First-principles data

| crystal | symmetry | method | result |
|---|---|---|---|
| Rb2Y2TiSe6 | C2/m, monoclinic | r2SCAN+rVV10 | mean net atomic charge of Rb from Bader analysis 0.81 e; mean net atomic charge of Y from Bader analysis 1.95 e; mean net atomic charge of Ti from Bader analysis 1.80 e; mean net atomic charge of Se from Bader analysis -1.22 e |
| K2V(CO3)(PO4) | P21/m, monoclinic | r2SCAN+U | mean net atomic charge of K from Bader analysis 0.88 e; mean net atomic charge of V from Bader analysis 2.01 e; mean net atomic charge of C from Bader analysis 2.37 e; mean net atomic charge of P from Bader analysis 3.88 e; mean net atomic charge of O from Bader analysis -1.43 e |
| TiNb2Ga2 | P4/mbm | r2SCAN | mean net atomic charge of Ti from Bader analysis 1.13 e; mean net atomic charge of Nb from Bader analysis 0.59 e; mean net atomic charge of Ga from Bader analysis -1.16 e |
| SrMg2Cu2 | I4/mmm | r2SCAN | mean net atomic charge of Sr from Bader analysis 1.34 e; mean net atomic charge of Mg from Bader analysis 1.24 e; mean net atomic charge of Cu from Bader analysis -1.91 e |
| ScMoO4F | C2/m, monoclinic | r2SCAN | mean net atomic charge of Sc from Bader analysis 2.22 e; mean net atomic charge of Mo from Bader analysis 2.78 e; mean net atomic charge of O from Bader analysis -1.06 e; mean net atomic charge of F from Bader analysis -0.76 e |
| Ti3Al2 | R-3m, rhombohedral | r2SCAN | mean net atomic charge of Ti from Bader analysis 0.70 e; mean net atomic charge of Al from Bader analysis -1.05 e |
| C15H16N2O5S | P-1, triclinic | r2SCAN+rVV10 | mean net atomic charge of C from Bader analysis 0.46 e; mean net atomic charge of H from Bader analysis 0.08 e; mean net atomic charge of O from Bader analysis -1.19 e; mean net atomic charge of N from Bader analysis -1.29 e; mean net atomic charge of S from Bader analysis 0.36 e |
| NiNb2O6 | P321 | r2SCAN+U | mean net atomic charge of Ni from Bader analysis 1.38 e; mean net atomic charge of Nb from Bader analysis 2.88 e; mean net atomic charge of O from Bader analysis -1.19 e |
| BaHfSe3 | C2221 | r2SCAN+rVV10 | mean net atomic charge of Ba from Bader analysis 1.55 e; mean net atomic charge of Hf from Bader analysis 2.02 e; mean net atomic charge of Se from Bader analysis -1.19 e |
| Tl2Sb2OF10 | P2/c, monoclinic | r2SCAN | mean net atomic charge of Tl from Bader analysis 0.94 e; mean net atomic charge of Sb from Bader analysis 3.35 e; mean net atomic charge of O from Bader analysis -1.25 e; mean net atomic charge of F from Bader analysis -0.73 e |
| Cu4Au4Sn | I4/m, tetragonal | r2SCAN | mean net atomic charge of Cu from Bader analysis 0.23 e; mean net atomic charge of Au from Bader analysis -0.41 e; mean net atomic charge of Sn from Bader analysis 0.69 e |
| V2Mo6Cr | P-3m1 | r2SCAN | mean net atomic charge of V from Bader analysis 0.62 e; mean net atomic charge of Mo from Bader analysis -0.25 e; mean net atomic charge of Cr from Bader analysis 0.23 e |